the reaction Ni(EtCp)2(g) + Si2H6(g) → NiSi2(s) + 2 cyclo[C(CHCH3)CHCHCHCH](g) + 4 H2(g)
functional: ωB97M(2) with measured sublimation enthalpies and rev-vdW-DF2's formation energy of the solid
remark: the same calculation in ωB97M-V missed its lab check
reaction enthalpy at 298 K: 0.86 eV

OH-terminated m-HfO2(-111) (terminal OH: 2.3 nm⁻², bridging OH: 2.3 nm⁻²), Sn atom (bonded to 4 Cl, and to O of the surface) of intact adsorbed SnCl4, surface coverage 0.76 nm⁻²
functional: r2SCAN ΔSCF on r2SCAN+rVV10 geometries
remark: its lab check passed, but had no case like this; its calibration, in a metal, may not carry over; a bond of the surface opens
core-level Sn 3d5/2 binding energy (from the vacuum level of the adsorbate-free surface, calibrated to one measured line): 493.02 eV

a Ga dangling bond (backed by three N) with added Cl near the interface of SiO2 on GaN(1-100), 0.6 Å into the GaN from interface 1
functional: TASK
remark: one site in one model; one charge is only metastable; a lower structure may be missing; the same calculation in HSE06 missed its lab check
transition level above valence band of GaN (+1/0): -0.42 eV

alpha-quartz O2Si (P3221), Mg-on-Si substitution next to a F-on-O substitution, net spin moment: 0 μB for charge +1, 1 μB for charge 0
functional: HSE06 + one-dimensional multiphonon theory
remark: it has rearranged away from the named sites; one vibration describes it poorly; from an extrapolated curve; other routes probably dominate; such values missed their lab check badly, and real capture can be far faster
direct multiphonon capture cross-section at 300 K (electron capture at charge +1): 9.6e-15 cm²
direct multiphonon capture cross-section at 150 K (electron capture at charge +1): 1.1e-14 cm²
direct multiphonon capture cross-section at 450 K (electron capture at charge +1): 1e-14 cm²
direct multiphonon capture coefficient at 300 K (electron capture at charge +1): 1.6e-07 cm³/s
activation energy of the capture cross-section near 300 K (electron capture at charge +1): 0.00 eV

amorphous Ga-Zn mixed oxide with a molar Ga-to-Zn ratio of 1:2, O atom (bonded to 4 Zn; 3.35 Å from the defect) at an O vacancy holding one H (charge +1; as H on metal; the missing O was bonded to 3 Ga; nearest metals Ga at 1.8 Å, Ga at 1.9 Å, Ga at 2.5 Å, Zn at 3.4 Å and Zn at 3.6 Å)
functional: HSE06 on r2SCAN geometries
remark: such values missed their lab check; a learned potential made the glass; includes a lasting rearrangement of the glass; the sign means little, as η is near 1
quadrupole coupling C_Q of ¹⁷O: -1.95 MHz

P21/c HfO2 with 6.25% of the cations replaced by Al and 6.25% by Nb, coherent with the (001) plane of the polar phase at -2% biaxial strain, in its own most stable orientation, one SQS supercell (Hf28Al2Nb2O64)
functional: r2SCAN+rVV10
mean Bader charge of Nb: 2.88 e

MoI4* → MoI3* + I* on Mo(110) precovered with 10.7 NH/nm², surface cell area 1.12 nm²
functional: RPBE//rev-vdW-DF2
remark: the layer rearranges into a higher form than its reference, and a lower one may exist; the barrier may be far too high, as the path may not begin at the reactant's lowest pose
activation barrier from the adsorbed reactant: 0.20 eV

rearranged configuration of F- and NH-bearing amorphous Si3N4, one impact of a neutral 25 eV Ne atom, at normal incidence onto a 0 K slab, aimed 0.1 Å from the highest Si, flight line 0.69 Å from F (height 0.6 Å above the top) and 0.10 Å from Si (depth 0.8 Å below the top)
functional: r2SCAN molecular dynamics
remark: one trajectory, not a mean; a learned potential made the glass
greatest depth of the Ne (below the host's highest atom, negative above it): -0.65 Å
closest approach of the projectile to any F atom: 1.34 Å
closest approach of the projectile to any N atom: 1.78 Å
closest approach of the projectile to any Si atom: 2.07 Å
greatest recoil energy of any of the slab's Si atoms: 1.09 eV
greatest recoil energy of any of the slab's N atoms: 1.15 eV

amorphous In-Ga-Zn oxide (In:Ga:Zn = 3:2:1), O vacancy holding one H (charge 0; as H on metal; the missing O was bonded to 1 In, 1 Ga and 2 Zn; nearest metals Zn at 1.9 Å, Ga at 1.9 Å, Zn at 2.4 Å, In at 2.4 Å and Ga at 2.6 Å)
functional: DFT (r2SCAN)
remark: not checked against measurements; a learned potential made the glass; this form is never the stable one in HSE06
standard deviation of the whole ESR pattern from In, Ga and H hyperfine splittings: 74.2 mT
standard deviation of the whole ESR pattern from In, Ga and H hyperfine splittings (without the nucleus that adds most): 6.5 mT
participation ratio of the spin (as a share of a cell of about 170 atoms): 0.038

a-InGaZnO4 at a low density of 4.75 g/cm³, Zn atom (neighbours O at 1.92 and 1.94 Å; H at 1.53 Å; nearest metal Zn at 2.87 Å; 1.53 Å from the defect) at an O vacancy with one H 3.0 Å away (charge -1; as H on metal; the missing O was bonded to 2 In and 1 Zn; the metals nearest to the vacant site are In at 1.4 Å, In at 2.4 Å, Zn at 2.6 Å, Ga at 3.1 Å and In at 3.7 Å)
functional: LAK on r2SCAN geometries
remark: such values missed their lab check; a learned potential made the glass; metals trap two of the electrons, and in HSE06 such forms are almost never as stable as charge +1
quadrupole coupling C_Q of ⁶⁷Zn: 52.0 MHz
field-gradient asymmetry η: 0.60

amorphous mixed oxide of indium, gallium and zinc in the atomic proportions 5:1:6, O atom (bonded to 1 In, 1 Ga and 1 Zn; 3.05 Å from the defect) at an O vacancy (charge 0; the missing O was bonded to 2 In and 1 Ga; nearest metals In at 1.6 Å, Ga at 1.7 Å, In at 2.4 Å, Zn at 3.3 Å and In at 3.6 Å)
functional: DFT (r2SCAN)
remark: such values missed their lab check; a learned potential made the glass; it may ionize in a larger cell
quadrupole coupling C_Q of ¹⁷O: 4.31 MHz
field-gradient asymmetry η: 0.65

HfSiO4 (I41/amd), F on O's site next to interstitial H, charge +1, spin 1/2, about C1 symmetry, nucleus: F with 1 Si at 1.70 Å and 2 Hf at 2.28 to 2.60 Å, part of the defect, 2.01 Å from the atom with the most spin
functional: PBEsol on HSE06 geometries
remark: this charge is never the stable one; in a test radical the isotropic part was over 25% off the all-electron value
isotropic ¹⁹F hyperfine coupling a: 406 MHz
axial ¹⁹F hyperfine coupling b (A∥ = a + 2b): 119 MHz

bare Ru(0001) surface, band of the bend of CH bonded to two C, Pt and Ru (the 6th highest in wavenumber of 8 such; one mode per cell) at the reacting site after the step Pt(MeCp)Me3 → C9H15Pt* + H* (Pt(MeCp)Me3 dissociates at a C-H bond of the ring's methyl), cell area 1.0 nm²
functional: DFT (PBEsol)
remark: not checked against measurements; the product may have lower forms
infrared intensity (per cell, field normal to the surface): 0.0 km/mol

Ga at the Cu/TaN coincidence phase boundary, (111) plane of Cu against the N-terminated (0001) plane of WC-type TaN, on the highest-compression Cu site, 1 solute per 0.66 nm², 4:3 surface-cell ratio, 30° in-plane rotation, TaN under -0.6% and -0.6% strain
functional: DFT (r2SCAN)
remark: not checked against measurements; an idealized interface, with no sites tried inside the TaN
segregation energy from a substitutional site in bulk Cu (negative if bound): -0.04 eV

amorphous In-Zn mixed oxide with a molar In-to-Zn ratio of 5:1, O atom (neighbours Zn at 1.96 Å (which has 4 O), In at 2.11 Å (5 O), In at 2.19 Å (6 O), In at 2.22 Å (6 O)), sample 3, generated by quenching, no defect introduced
functional: DFT (r2SCAN)
remark: not checked against measurements; a learned potential made the glass
initial-state O 1s binding-energy shift (relative to its element's mean in the defect-free film): 0.01 eV

amorphous In-Ga-Zn oxide (In:Ga:Zn = 3:1:1), In atom (bonded to 4 O and 1 H; to 5 O without the defect; 2.20 Å from the defect) at an O vacancy holding one H (charge -1; as H on metal; the missing O was bonded to 2 In and 2 Zn; nearest metals Zn at 1.7 Å, In at 2.2 Å, Zn at 2.3 Å, In at 2.6 Å and Zn at 3.7 Å)
functional: DFT (r2SCAN)
remark: not checked against measurements; a learned potential made the glass; it may ionize in a larger cell; metals trap two of the electrons, and in HSE06 such forms are almost never as stable as charge +1; without the cell's charged background, about 0.2 eV higher per unit of positive charge; with the core hole its sign may differ
initial-state In 1s binding-energy shift (relative to its element's mean in the defect-free film): 0.19 eV
initial-state In 1s binding-energy shift (relative to the same atom without the defect): 0.03 eV